DFT results

compound & system & theory & remark & result \\
\hline
Si(110) surface with every top-layer atom capped by a single H & one impact of a neutral 25 eV Ar atom, incident along the normal, on a line that passes 1.30 Å from H 1.2 Å above the top and 1.31 Å from Si at the top, slab at 0 K & r²SCAN molecular dynamics & not checked against measurements; one trajectory, not a mean & number of unrestored bonds in the slab between the remaining atoms, after relaxing 2; number of new slab bonds among the atoms that stay, after relaxing 5 \\
clean (0001) surface of ruthenium & one impact of a neutral 25 eV Ar atom, incident along the normal, on a line that passes 1.49 Å from Ru at the top and 1.54 Å from Ru at the top, slab at 0 K & r²SCAN molecular dynamics & not checked against measurements; one trajectory, not a mean & number of ruptured substrate bonds in the final configuration 0.00 \\
clean (111) surface of platinum & one impact of a neutral 4 eV Xe atom, incident at 45° from the normal, on a line that passes 0.89 Å from Pt at the top and 1.11 Å from Pt at the top, slab at 0 K & r²SCAN molecular dynamics & not checked against measurements; one trajectory, not a mean & number of ruptured substrate bonds in the final configuration 0.00 \\
free monolayer of h-BN & one impact of a neutral 5 eV F atom, incident along the normal, aimed at a point 0.1 Å from the highest B atom, on a line that passes 0.10 Å from B at the top and 1.38 Å from N at the top, slab at 0 K & r²SCAN molecular dynamics & not checked against measurements; an atom too slow to escape was removed all the same; one trajectory, not a mean & number of ruptured substrate bonds in the final configuration 0.00 \\